Simulation summary

Q: What does HSE12 give for the (11-20) surface of CsAuF6 (R-3m) (4.0 Å film)?
A: The theoretical band gap E<sub>g</sub> is 5.29 eV.

Task: estimate the DFT (LDA) result for HgNaPS<sub>4</sub>(1 0 0) (I-4) (d<sub>slab</sub> = 15.9 Å) (remark: doubtful: the cells may differ in a second way, such as a distortion that only some of them made, so their differences needn't come from the stated change).
Answer: theoretical band gap E<sub>g</sub> 2.11 eV

Task: estimate the DFT-PBEsol result for ZnHgS<sub>2</sub>(0 1 0) (Pna2<sub>1</sub>) (d<sub>slab</sub> = 11.9 Å).
Answer: theoretical band gap E<sub>g</sub> 1.35 eV

Q: What does DFT-r2SCAN give for Y<sub>8</sub>Ca(1 1 0) (I4/mmm) (d<sub>slab</sub> = 7.5 Å)?
A: The theoretical band gap E<sub>g</sub> is 0.00 eV.

Task: estimate the HSE06+D3 result for a sheet of InGaS2Se (Cmc21) (3 layers) (remark: doubtful: the cell may not be fully relaxed).
Answer: theoretical band gap E<sub>g</sub> 2.62 eV

Q: What does DFT-r2SCAN give for double perovskite AuAgCs<sub>2</sub>Cl<sub>6</sub>(1 0 0) (I4/mmm) (d<sub>slab</sub> = 3.6 Å)?
A: The theoretical band gap E<sub>g</sub> is 1.54 eV.

Q: What does TM give for SbSeS (Cm)?
A: The theoretical band gap E<sub>g</sub> is 0.96 eV.

Q: What does PBEsol+DMFT give for rock salt RuH?
A: The theoretical band gap E<sub>g</sub> is 0.00 eV.

Q: What does HSE06+D3 give for an atomically thin sheet of O3-NiO<sub>2</sub> (4 ML)?
A: The theoretical band gap E<sub>g</sub> is 2.76 eV.

Task: estimate the optPBE-vdW result for In<sub>3</sub>Ag<sub>3</sub>Mg(10-11) (R-3) (d<sub>slab</sub> = 12.7 Å).
Answer: theoretical band gap E<sub>g</sub> 0.00 eV

Q: What does DFT (LDA) give for Bi<sub>4</sub>Mg<sub>2</sub>CaBa (Imma)?
A: The theoretical band gap E<sub>g</sub> is 0.00 eV.

Task: estimate the DFT-r2SCAN result for Al<sub>6</sub>Cu<sub>3</sub>Mn(11-20) (P3m1) (d<sub>slab</sub> = 8.2 Å).
Answer: theoretical band gap E<sub>g</sub> 0.00 eV

Q: What does HSEsol give for the (100) surface of Ag2CuSnSe4 (I-4) (8.8 Å film)?
A: The theoretical band gap E<sub>g</sub> is 0.00 eV.

Q: What does DFT-r2SCAN give for ZnCoRuTa(1 1 0) (F-43m) (d<sub>slab</sub> = 8.5 Å)?
A: The theoretical band gap E<sub>g</sub> is 0.00 eV.

Task: estimate the DFT-HSE06 result for the (100) surface of LaCoSb2 (P4/nmm) (8.7 Å film).
Answer: theoretical band gap E<sub>g</sub> 0.00 eV

Task: estimate the DFT-HSE06 result for the (101) surface of CuAl5 (P4/mmm) (10.9 Å film).
Answer: theoretical band gap E<sub>g</sub> 0.00 eV